compound  space group  system  functional  remark  result
alpha-quartz SiO$_{2}$  -  As-vacancy pair ($\mathrm{As_{Si}}$–$\mathrm{V_{Si}}$), charge 0, spin 1/2, about C1 symmetry, nucleus: Si with 4 O at 1.60 to 1.62 Å, 3.6 Å from the atom with the most spin  r²SCAN on HSE06 geometries  -  net spin on the atom (in its Voronoi cell) 0.000 electrons
O atom loss from gaseous CrO$_{2}$ to form CrO  -  -  CCSD(T)//ωB97X-D3(BJ)  not checked against measurements; some of this molecule's thresholds have a large triples correction  bond dissociation energy at 0 K 5.58 eV
zinc blende GaAs  -  As-C pair ($\mathrm{As_{Ga}}$–$\mathrm{C_{As}}$), q = -1, C3v  r2SCAN  the cell may be too small  mean distance from C to 3 Ga neighbours (for the defect's C, 64-site cell, one k-point) 2.063 Å; net spin moment 0 μB
an isolated pair of neutral He and Al atoms  -  lowest electronic state found, head-on collision, by centre-of-mass energy  scalar-relativistic CCSD(T)  not checked against measurements  distance of closest approach (at 1 eV) 1.712 Å; distance of closest approach (at 3 eV) 1.316 Å; distance of closest approach (at 10 eV) 1.003 Å; distance of closest approach (at 30 eV) 0.764 Å; distance of closest approach (at 100 eV) 0.516 Å; distance of closest approach (at 300 eV) 0.301 Å
zincite (ZnO)  -  Al-vacancy pair ($\mathrm{Al_{Zn}}$–$\mathrm{V_{Zn}}$), charge +1, spin 1, about Cs symmetry, nucleus: O with 3 Zn at 2.00 to 2.01 Å, with the most spin, mean of 2 alike  HSE06  -  net p spin on the atom (in its PAW sphere) 0.681 electrons
zinc blende AlAs  F-43m, cubic  Ni substituting for Al  r²SCAN with HSE06 band edges  less sure for a partly filled d or f shell; this method missed its lab check  transition level above valence band (0/-1) 0.87 eV; transition level below conduction band (0/-1) 1.22 eV
CHCNCH* dissociation into CHNC* and CH* on Ru(10-11)  -  -  RPBE//rev-vdW-DF2  not checked against measurements  reaction energy (each species adsorbed separately) -0.79 eV
W  Im-3m, cubic  off-center B on the W site  r²SCAN + defect scattering theory  spin-orbit coupling would change it  residual resistivity in the dilute limit 10.6 μΩ cm per at.%
non-crystalline Si$_{3}$N$_{4}$ with 4.3 surface NH$_{2}$ and 4.3 surface NH per square nanometer  -  reaction Mo(CO)6 → MoC6O6(NH2)* (in which the surface's Si-N bond parts, with what it took from the surface in brackets) at a full inhibitor layer of CF3COOH (bound by CF3COOH + NH2* → C2O2F3* + NH3; 3.4 per nm²), less one molecule per cell,, A = 1.16 nm² per cell  rev-vdW-DF2//r²SCAN+rVV10  not checked against measurements; its edge-sharing tetrahedra may be unusually reactive; one patch of a glass that a learned potential made; the slab has a lower form  transition-state energy (relative to the separated reactants) 1.68 eV; activation barrier (from the adsorbed state) 2.20 eV; shift of the transition-state energy by the inhibitor (inhibited less uninhibited surface, each at its best site) 0.64 eV; reaction energy (from the separated reactants to the adsorbed products) -0.01 eV
gaseous MoCp2H  -  name: bis(cyclopentadienyl)hydridomolybdenum  ωB97M-V without VV10//ωB97X-D3(BJ)  not checked against measurements  mean static electronic polarizability 20.8 Å³
a-InZnO (In:Zn = 1:5)  -  O atom (neighbours Zn at 2.01 Å (which has 4 O), Zn at 2.02 Å (4 O), In at 2.06 Å (4 O), Zn at 2.07 Å (4 O); 2.97 Å from the defect) at an O vacancy (charge +1; the missing O was bonded to 2 In and 2 Zn; nearest metals Zn at 2.0 Å, In at 2.3 Å, Zn at 2.5 Å, In at 2.9 Å and Zn at 3.3 Å)  r2SCAN  not checked against measurements; a learned potential made the glass; it may ionize in a larger cell; this form is never the stable one in HSE06  isotropic ¹⁷O hyperfine coupling -76.0 MHz; principal ¹⁷O hyperfine value (smallest in size) -66.0 MHz; principal ¹⁷O hyperfine value (middle in size) -66.0 MHz; principal ¹⁷O hyperfine value (largest in size) -97.0 MHz
a-InGaZnO$_{4}$ obtained at a quenching rate of 270 K ps⁻¹  -  Ga atom (bonded to 4 O; 3.63 Å from the defect) at interstitial H (charge +1; as a hydroxyl; nearest metals Zn at 2.4 Å, Zn at 2.5 Å, Ga at 2.6 Å, In at 2.8 Å and Zn at 2.8 Å)  LAK on r²SCAN geometries  such values missed their lab check; a learned potential made the glass; includes a lasting rearrangement of the glass; the sign means little, as η is near 1  quadrupole coupling C_Q of ⁷¹Ga -19.4 MHz
single Ti atom on free-standing ML 1T-TiS$_{2}$ with a top-bottom S vacancy pair at the shortest possible separation  -  -  HSE06+rVV10 on r²SCAN+rVV10 geometries  not checked against measurements; the empty opening is metastable; a trap on the path costs more to leave  barrier to pass through the sheet from where it lands 0.55 eV
bond scission of adsorbed CH$_{3}$C(O)N that gives CH$_{3}$CN* and O* on copper (111)  -  -  optB88-vdW//rev-vdW-DF2  the same calculation in rev-vdW-DF2 missed its lab check  activation barrier from the adsorbed reactant 1.06 eV
CoSi$_{2}$(111) (bare, Si-Co-Si termination)  -  Si atom (in C8H21N2Si; bonded to H and 2 N, and to Co of the surface) of reacted SiH2(NHtBu)2 (split into C8H21N2Si (on Co and Si) and H (on Co and Si)), at a coverage of 0.91/nm²  RPBE ΔSCF on r²SCAN+rVV10 geometries  not checked against measurements; other products may be lower  core-level Si 2p3/2 binding-energy shift (relative to Si bonded to 2 H and 2 N in gaseous SiH2(NHtBu)2, after adding the adsorbate-free surface's work function) -0.78 eV
H$_{2}$/monolayer WSe$_{2}$, freestanding  -  molecular adsorbate, areal density 0.66 nm⁻²  r²SCAN+rVV10  -  net Bader charge on the adsorbate -0.01 e; vacuum level shift on adsorption -0.01 eV
the gas-phase reaction CH3CN → CH2CN + H  -  -  ωB97M-V//PBE0-D3(BJ)  -  reaction enthalpy at 298 K 401.5 kJ/mol
Si(100)-(2×1), with one OH and one H on each dimer, and every OH on the same side of the row  -  band of the Si-O stretch of OH bonded to Si (one mode per cell) at the reacting site before the step O-H* + MoO2Cl2 → O-MoO2Cl* + HCl, 1.2 nm² cell  r²SCAN+rVV10  not checked against measurements; this method's intensities are noisy on Si and Ge, and weak ones by twofold or more  infrared intensity (per cell, field normal to the surface) 63 km/mol
Zr  P6$_{3}$/mmc, hexagonal  γ-line for a rigid shift of 1/3[-12-10] on the (10-10) plane, ε$_{∥}$ = −2% (biaxial, in-plane, tension positive)  RPBE on r²SCAN geometries  not checked against measurements  unstable stacking fault energy (relaxed only along the normal) 132 mJ/m²
bare rutile TiO2(110)  -  ordered monolayer of the thiol C18H38S (R-SH → RS* + H*, R = octadecyl, H* on a surface anion), coverage 2.61 molecules nm⁻², 1 per surface cell  rev-vdW-DF2  not checked against measurements; sensitive to the slab's thickness  reaction energy per molecule (from the uncoated surface and the gas, negative if favourable) -2.32 eV; reaction energy per area (from the uncoated surface and the gas, negative if favourable) -6.1 eV/nm²
α-Al$_{2}$O$_{3}$  R-3c, rhombohedral  H substituting for O  r²SCAN with HSE06 band edges  the carriers may be the host's own; a charge may not be stable; this method missed its lab check on levels  zero phonon line (hole capture at charge 0) 7.04 eV; relaxation energy (hole capture at charge 0) 1.94 eV; mean phonon energy (hole capture at charge 0) 112 meV; lower bound on the Huang Rhys factor (hole capture at charge 0) 17.4; classical barrier to nonradiative capture (hole capture at charge 0) 3.36 eV; emission width at 300 K (hole capture at charge 0) 1.11 eV
HfO$_{2}$  -  Hf recoil, monoclinic baddeleyite structure, axes a < b < c, β = 99°, bonded to 7 O, 192-atom cell at 0 K, kicked along [1 0.27 -0.19], 39° from pointing at a bonded neighbour, on a line that passes 0.9 Å from the O atom 4.3 Å ahead  r²SCAN molecular dynamics  not checked against measurements  energy stored in the relaxed damage (after a recoil of 11.9 eV) 2.84 eV
gaseous AlMeCl2⁺  -  doublet, cation of: dichloro(methyl)aluminium  ωB97X-D3(BJ)  -  Al-C distance 2.248 Å; Al-Cl distance (center to ligand) 2.019 Å; smallest C-Al-Cl angle 106 degrees; largest C-Al-Cl angle 107 degrees; Cl-Al-Cl angle 147 degrees
reaction Al(EtCp)Cl* → Al(EtCp)* + Cl* on Al/Co-terminated CoAl(110)  -  -  rev-vdW-DF2  the barrier may be too low, as DFT didn't follow the whole path  Al-Cl distance in the transition state (breaking bond) 2.81 Å; magnitude of the transition state's imaginary frequency (rigid slab) 105 cm-1; net Bader charge on the adsorbate in the transition state -0.60 e; zero-point correction to the forward barrier -0.01 eV